At the ωB97M-V/SMD//B3LYP-D4 with no outer waters level, [WF3(OH)2(H2O)]⁻(aq) (octahedral, triplet) (remark: a species may have a lower form) shows an intrinsic atomic orbital partial charge on tungsten of 1.83 e, a mean IAO charge of the coordinated fluorine atoms of -0.67 e, a mean IAO partial charge on the OH ligands of -0.51 e, a net charge on the water ligand from IAO population analysis of 0.19 e, an IAO partial charge of the most positively charged hydrogen atom of 0.441 e and a W atomic spin density of 1.82.

At the ωB97M-V/SMD//B3LYP-D4 with no outer waters level, aqueous [WOCl2(OH)3]²⁻ (octahedral, doublet) shows an intrinsic atomic orbital partial charge on tungsten of 1.75 e, a mean IAO charge of the coordinated chlorine atoms of -0.68 e, a mean IAO partial charge on the OH ligands of -0.54 e, an IAO-derived charge on the oxo (=O) ligand of -0.79 e, an IAO partial charge of the most positively charged hydrogen atom of 0.383 e and a W atomic spin density of 0.98.

At the ωB97M-V/SMD//B3LYP-D4 with no outer waters level, aqueous [WO2(C2H3O2)(OH)(H2O)2] (distorted octahedral, singlet, ligand bound by 1 carboxyl O; ligand, in any protonation state: acetate) shows an intrinsic atomic orbital partial charge on tungsten of 2.05 e, a q_IAO(OAc) of -0.49 e, an IAO fragment charge of the hydroxido ligand of -0.39 e, an avg. O(oxo) IAO charge of -0.70 e, a mean q_IAO per H₂O ligand of 0.11 e and an IAO partial charge of the most positively charged hydrogen atom of 0.438 e.

At the ωB97M-V/SMD//B3LYP-D4 with no outer waters level, aqueous [WOCl2(OH)2(H2O)]⁻ (distorted octahedral, doublet) shows an intrinsic atomic orbital partial charge on tungsten of 1.71 e, a mean IAO charge of the coordinated chlorine atoms of -0.58 e, a net charge on the water ligand from IAO population analysis of 0.11 e, a mean IAO partial charge on the OH ligands of -0.49 e, an IAO-derived charge on the oxo (=O) ligand of -0.67 e and an IAO partial charge of the most positively charged hydrogen atom of 0.429 e.